{"compound": "SrZrO3", "space_group": "Cmcm", "system": "at 5 GPa", "method": "r²SCAN", "remark": "doubtful", "hole mass (harmonic mean over directions) [m_e]": 1.824}
{"compound": "Ba2CuInO3S", "space_group": "P4/nmm", "method": "PBEsol", "volume [Å³ per atom]": 17}
{"compound": "CuCdAlSe3", "space_group": "Cm", "method": "GW (G₀W₀@HSE06)", "theoretical smallest direct gap [eV]": 1.404}
{"compound": "cubic SrNbO3", "system": "+2% biaxial strain in the (001) plane, other dimensions held", "method": "r²SCAN", "density of states within about 0.2 eV of the Fermi level [states/eV per atom]": 0.259, "energy relative to the unstrained cell [meV/atom]": 13.27, "mean in-plane stress, positive in tension [GPa]": 8.085}
{"compound": "RbCdCl2Br", "space_group": "P4/mmm", "system": "+1% uniaxial strain along [001]", "method": "HSE06", "electron effective mass [electron masses]": 0.24}
{"compound": "Ga7N5P2", "space_group": "I-4m2", "system": "+2% uniaxial strain along [001]", "method": "LDA", "density of states within about 0.4 eV of the Fermi level [states/eV per atom]": 0.072}
{"compound": "Pd5CdSb", "space_group": "P4/mmm", "method": "r²SCAN", "volume [Å³ per atom]": 17}
{"compound": "beta-As2Te3", "system": "+2.25% biaxial strain in the (0001) plane, other dimensions held", "method": "LDA", "remark": "doubtful: the gap is so narrow that the bands may be crossed or inverted", "theoretical band gap [eV]": 0.1, "experiment": "unstrained As2Te3 (amorphous): optical gap 0.82 eV (298 K, Tauc extrapolation, quadratic law, optical absorption)"}
{"compound": "ScMnPb", "space_group": "Pnma", "method": "vdW-DF-cx", "density of states within about 0.4 eV of the Fermi level [states/eV per atom]": 0.943, "largest spin moment on one atom [μB]": 3.157}
{"compound": "Fe3Ir", "space_group": "P4/mmm", "system": "+3.6% biaxial strain in the (001) plane", "method": "PBEsol", "volume [Å³ per atom]": 13}
{"compound": "AgAl", "space_group": "Cmcm", "method": "LDA", "density of states within about 0.2 eV of the Fermi level [states/eV per atom]": 0.273, "mean Fermi velocity [10⁵ m/s]": 10.48}
{"compound": "KScIn2Br6", "space_group": "R3", "system": "at 3 GPa", "method": "PBEsol", "density [g/cm³]": 4.562, "mean distance to the nearest neighbour [Å]": 2.746, "shortest distance from Sc to its first shell of neighbours [Å]": 2.582, "longest distance from Sc to its first shell of neighbours [Å]": 2.582, "change in volume [%]": -16.44}